Relaxed structures from a DFT study of Ga on Al's site next to Y on Al's site in Al2O3 (R-3c)

They can include metastable forms and reference structures, such as a clean host or a free molecule. Learned potentials proposed many of the starting structures, and made any amorphous part.

A periodic cell (Al74GaO114Y, charge -2), relaxed in r2SCAN:
190
Lattice="4.7594 10.9914 -4.332 7.1392 -9.6175 -4.332 -11.8986 -1.3739 -4.332" pbc="T T T"
O -0.741 -1.485 -11.917
O 1.651 0.113 -11.917
O -0.916 1.373 -11.914
Al 0.003 -0.01 -11.079
Al 0 -2.756 -10.6
Al -2.378 1.373 -10.593
Al 2.379 1.374 -10.596
O 3.104 -2.869 -9.761
O -4.013 -1.266 -9.763
O 0.714 -1.284 -9.8
O 5.497 -1.264 -9.759
O -1.464 -0.007 -9.759
O 3.304 -0.002 -9.756
O 0.726 1.261 -9.756
O 5.514 1.26 -9.8
O -1.658 2.868 -9.761
O 3.108 2.862 -9.756
O 0.91 4.145 -9.8
O -1.656 -5.369 -9.723
O -3.823 -4.117 -9.743
O 0.914 -4.13 -9.748
O -1.647 -2.856 -9.748
O -4.012 1.266 -9.74
O -3.826 4.13 -9.743
O -1.655 5.395 -9.748
Al -4.757 -5.486 -8.901
Al -0.001 -5.502 -8.906
Al -2.386 -1.378 -8.908
Al 2.363 -1.401 -8.932
Al 7.145 -1.377 -8.908
Al 4.791 2.747 -8.932
Al -4.743 2.755 -8.906
Al -0.016 2.775 -8.932
Al -2.385 6.873 -8.906
Al -4.758 -8.232 -8.424
Al -2.373 -4.126 -8.422
Al 2.377 -4.144 -8.419
Al -4.753 0.01 -8.426
Al -0.034 -0.01 -8.438
Al 4.784 -0.024 -8.438
Al 9.518 0.008 -8.422
Al -2.398 4.135 -8.419
Al 2.387 4.155 -8.438
Al -4.771 8.239 -8.424
O 1.576 -0.301 -7.682
O 4.231 1.516 -7.682
O 1.33 2.907 -7.682
O -0.925 -9.618 -7.585
O -3.108 -8.357 -7.585
O -5.494 -6.759 -7.573
O -0.733 -6.763 -7.582
O -3.296 -5.486 -7.585
O 1.453 -5.509 -7.58
O -5.48 -4.253 -7.573
O -0.726 -4.238 -7.58
O 4.03 -4.242 -7.587
O -3.105 -2.651 -7.582
O 1.65 -2.708 -7.575
O 6.415 -2.641 -7.589
O -5.594 -1.419 -7.59
O -0.947 -1.386 -7.591
O 3.854 -1.412 -7.627
O 8.606 -1.363 -7.582
O -3.115 -0.114 -7.589
O 6.432 -0.127 -7.591
O -5.476 1.502 -7.583
O -0.771 1.489 -7.627
O 8.791 1.49 -7.58
O -3.31 2.752 -7.587
O 6.278 2.783 -7.575
O -5.474 4.024 -7.574
O -0.791 4.046 -7.575
O 4.054 4.044 -7.626
O 8.803 4.013 -7.58
O -7.856 5.624 -7.573
O -3.119 5.617 -7.58
O 1.652 5.634 -7.591
O -5.679 6.866 -7.573
O -0.928 6.869 -7.58
O -3.112 8.137 -7.582
Ga 2.379 1.374 -6.974
Al -7.134 -6.871 -6.734
Al -2.391 -6.868 -6.747
Al 2.375 -6.874 -6.734
Al -4.744 -2.773 -6.732
Al 4.767 -2.756 -6.734
Al -0.001 -2.748 -6.743
Al 9.532 -2.722 -6.732
Al -7.127 1.386 -6.74
Al -2.391 1.37 -6.734
Al 7.138 1.374 -6.743
Al -4.762 5.501 -6.734
Al 0 5.495 -6.743
Al 4.761 5.507 -6.734
Al -2.373 9.625 -6.747
Al 2.386 -9.613 -6.268
Al -4.767 -5.492 -6.268
Al -0.002 -5.498 -6.261
Al 4.755 -5.498 -6.257
Al -2.402 -1.39 -6.266
Al 2.395 -1.415 -6.27
Al 7.163 -1.385 -6.266
Al -4.76 2.752 -6.257
Al -0.044 2.754 -6.27
Al 4.786 2.782 -6.27
Al -2.381 6.872 -6.261
Al 2.376 6.896 -6.266
Al 7.142 6.867 -6.257
Al -7.118 -1.377 -6.233
Al -9.528 2.768 -6.233
O 3.119 -8.135 -5.416
O 0.932 -6.869 -5.429
O 5.676 -6.857 -5.397
O -1.655 -5.599 -5.427
O 3.11 -5.622 -5.411
O 7.862 -5.586 -5.37
O -8.8 -4.021 -5.397
O -4.03 -4.016 -5.416
O 0.722 -4.029 -5.408
O 5.501 -4.036 -5.414
O -6.202 -2.752 -5.391
O -1.47 -2.762 -5.431
O 3.319 -2.839 -5.435
O 5.568 -1.556 -5.398
O -8.796 -1.489 -5.413
O -4.034 -1.501 -5.411
O 0.703 -1.51 -5.421
O -6.39 0.106 -5.37
O -1.752 0.077 -5.398
O -8.592 1.37 -5.413
O -3.867 1.375 -5.414
O 5.714 1.364 -5.421
O -6.397 2.633 -5.397
O -1.739 2.666 -5.435
O -4.044 4.239 -5.411
O 0.72 4.267 -5.421
O 5.558 4.294 -5.435
O -1.471 5.51 -5.408
O 3.322 5.6 -5.398
O 0.722 6.776 -5.431
O 5.503 6.782 -5.414
O 3.097 8.365 -5.411
O 0.916 9.619 -5.416
O 3.333 -0.317 -5.29
O 0.438 1.393 -5.29
O 3.367 3.045 -5.289
Al 4.764 -8.241 -4.574
Al -2.381 -4.115 -4.576
Al 2.377 -4.14 -4.574
Al -9.519 0 -4.585
Al -4.753 -0.008 -4.569
Al -2.395 4.133 -4.574
Al 4.749 8.241 -4.569
Al -0.129 -0.066 -4.53
Al 4.88 -0.079 -4.53
Al 2.387 4.265 -4.53
Y 2.379 1.374 -4.371
Al 2.399 -6.861 -4.087
Al -4.767 -2.752 -4.09
Al 0.005 -2.759 -4.094
Al 4.754 -2.774 -4.086
Al -7.13 1.367 -4.092
Al -2.401 1.391 -4.086
Al -0.012 5.496 -4.094
Al 4.784 5.505 -4.086
O 1.658 -5.38 -3.255
O -0.922 -4.115 -3.257
O -3.124 -2.856 -3.25
O 1.659 -2.88 -3.251
O -5.484 -1.273 -3.253
O -0.812 -1.316 -3.258
O -0.944 4.124 -3.251
O 1.645 5.482 -3.258
O 3.841 -4.142 -3.242
O 1.311 -0.161 -3.187
O -3.323 0.002 -3.241
O 4.242 1.216 -3.187
O -5.487 1.267 -3.241
O -3.129 2.865 -3.242
O 1.584 3.066 -3.187
O 4.098 -1.338 -3.139
O -0.829 1.241 -3.139
O 3.868 4.218 -3.139
Al -2.409 -1.376 -2.4
Al 2.383 -1.391 -2.408
Al -0.017 2.753 -2.408
Al -0.014 -0.018 -1.901
O -1.663 -0.123 -1.059
O 0.729 1.492 -1.081
O 0.906 -1.39 -1.038
